* monoclinic TaPu2Na3N6 [No. 12]: r²SCAN theoretical band-gap energy (incl. SOC) 0.00 eV